Crystal  Symmetry  System  Functional  Result
Pb2CrOsO6  R-3  wavelength: 193  hybrid DFT (HSE06)  n(193 nm, HSE06) 2.73; HSE06 birefringence at 193 nm 0.066
Cu$_{3}$In$_{9}$Se$_{14}$  P1, triclinic  temperature: 300  Boltzmann equation in r2SCAN  r2SCAN direction-averaged lattice thermal conductivity κ$_{L}$ at 300 K 1.49 W/(m K); smallest eigenvalue of the κ$_{L}$ tensor at 300 K (r2SCAN-BTE) 1.36 W/(m K); ratio of maximum to minimum directional lattice thermal conductivity at 300 K from the Boltzmann transport equation with the r2SCAN functional 1.19; mean fractional phonon linewidth at T = 300 K from r²SCAN Boltzmann transport calculations 2.67 %; coherence fraction κ$_{C}$/(κ$_{P}$ + κ$_{C}$) at 300 K from r2SCAN BTE calculations 8.26 %